Simulation summary

ωB97M-V/SMD//B3LYP-D4 with no outer waters gives [Ag(C₃H₄N₂)₂]⁺ dissolved in water (linear, singlet, ligand bound by 2 ring N, protonated at ring N ×2; ligand, in any protonation state: pyrazole) an IAO partial charge of Ag of 0.67 e, a mean intrinsic atomic orbital charge per pyrazole ligand of 0.16 e and a max q_IAO(H) of 0.377 e.